Compound	Space group	Case	Theory	Sb displacement from the ideal lattice site [Å]
cubic boron arsenide	F-43m, No. 216	point defect Sb_B, charge state +1, 1 unpaired electron	r²SCAN	0.06
cubic BN (boron nitride)	F-43m, No. 216	point defect Sb_B, in the q = +2 charge state	r²SCAN	0.00
zinc-blende GaP	F-43m	Sb on Ga's site, charge +2	r²SCAN	0.00